Calculated properties

According to SCAN+rVV10, La5As4Bi in I4/mmm has a formation energy of -1.63 eV per atom.
According to WC, Mo3P2 (molybdenum phosphide) in P4/mbm (remark: doubtful: it includes the strain energy of another functional's geometry) has a formation energy of -0.34 eV per atom.
According to hybrid DFT (HSE06), ordered Ge0.5Si4.5C in P3m1 (remark: doubtful: it includes the strain energy of another functional's geometry) has a formation energy of 0.63 eV per atom.
At the rev-vdW-DF2 level, Ag2As2SeS in Pc shows a formation energy of 0.00 eV per atom.
At the LAK level, ordered CsRu2As1.5P0.5 in Amm2 (remark: doubtful: it includes the strain energy of another functional's geometry) shows a formation energy of -0.62 eV per atom.
According to DFT (r2SCAN), CrNi6Sb (chromium nickel antimonide) in P4/mmm (remark: doubtful: it includes the strain energy of another functional's geometry) has a formation energy of -0.03 eV per atom.
According to PET-OMat-S (machine-learned potential), Sr2Pd4Si3 (strontium palladium silicide) in I-4m2 has a formation energy of -0.70 eV per atom.
According to DFT (LDA), BaBiF6 in C2/m has a formation energy of -3.13 eV per atom.
According to DFT (r2SCAN), LiAg2Cl3 (lithium silver chloride) in Cmcm has a formation energy of -1.09 eV per atom.
At the DFT-PBEsol level, intermetallic SrCu in Pm-3m shows a formation energy of 0.10 eV per atom.
At the AM05 level, intermetallic Mg5Ir6Al in Immm (remark: doubtful: it includes the strain energy of another functional's geometry) shows a formation energy of -0.31 eV per atom.
According to r2SCAN+D3(BJ), C25H23NSe in C2 (remark: doubtful: it includes the strain energy of another functional's geometry) has a formation energy of -0.05 eV per atom.
According to SevenNet-l3i5+D3(BJ) (machine-learned potential), In4GaYN6 (indium gallium yttrium nitride) in P3 has a formation energy of -0.37 eV per atom.
At the DFT (LDA) level, TaTiW2Mo2 in I4/mmm shows a formation energy of -0.15 eV per atom.
According to MACE-MPA-0 (machine-learned potential), Pb7SnS6Se2 in P2/m has a formation energy of -0.53 eV per atom.
At the r2SCAN+D3(BJ) level, Hf2TaS5Te in Cm shows a formation energy of -1.49 eV per atom.
According to PET-OMat-S (machine-learned potential), intermetallic YSc4Mn5 in P4/mmm has a formation energy of 0.10 eV per atom.
According to LAK, Pb4SnS2Se3 in R-3m (remark: doubtful: it includes the strain energy of another functional's geometry) has a formation energy of -0.64 eV per atom.
According to DFT-PBEsol, Na3ReH6 (sodium rhenium hydride) in Fm-3m has a formation energy of -0.02 eV per atom.
At the optB88-vdW level, Mg4Cd2STe5 in P3m1 (remark: doubtful: it includes the strain energy of another functional's geometry) shows a formation energy of -0.75 eV per atom.
According to r2SCAN+rVV10, NbMo2Se2Te4 in P3m1 has a formation energy of -0.52 eV per atom.
At the DFT (r2SCAN) level, ordered AuAl0.5In0.5O2 in R-3m shows a formation energy of -1.53 eV per atom.
At the hybrid DFT (HSE06) level, Sc5RhZn4 in P4/mmm (remark: doubtful: it includes the strain energy of another functional's geometry) shows a formation energy of -0.57 eV per atom.
According to rVV10, MoZrVTe6 (molybdenum zirconium vanadium telluride) in Cm has a formation energy of -0.35 eV per atom.